DFT results

* CaBi2O6 (P-31m), +0.5% biaxial strain in the (10-10) plane: PBEsol cell volume per atom 14.8 Å³ per atom
* AlB2 (P6/mmm), +3% uniaxial strain along [11-20], other dimensions held: WC density of electronic states g(E) within roughly 0.2 eV on either side of the Fermi level 0.124 states/eV per atom
* tetragonal In1 Ni9 Sn2 (P4/mmm): PBEsol a 3.679 Å, unit-cell parameter c 11.03 Å, density ρ 9.793 g/cm³, mean NN distance 2.590 Å
* orthorhombic Cl1 Sc1 Se1 (Pmmn): rev-vdW-DF2 lowest optical phonon frequency at Γ (imaginary shown as negative) 83.79 cm-1
* orthorhombic B6 N1 P5 (Pmm2): DD-RSH-CAM threshold energy for strong absorption (10 per micrometer) 4.202 eV, reflectivity at 589 nm 24.75 %, real refractive index (589 nm) 2.980, 589 nm extinction coefficient 0.005, real refractive index (193 nm) 4.479, 193 nm extinction coefficient 1.802
* Ni3PdTe8 (C2/m): HSE06 density of electronic states g(E) within roughly 0.4 eV on either side of the Fermi level 0.390 states/eV per atom
* tetragonal Au1 Co1 La2 Mg1 (P4/mmm): PBEsol E_form -0.24 eV per atom
* orthorhombic Cd1 Hg1 Mg1 Te4 Zn1 (Pmm2), uniaxial strain ∥ [010]: +2%: HSE12s calculated energy gap 1.50 eV